LDA predicts that Si substituting for Al (12-fold site) in Ti2Co3Al3 (P4mm) (1 in 12) (remark: doubtful: it includes the strain energy of another functional's geometry) has a substitution energy of -0.30 eV.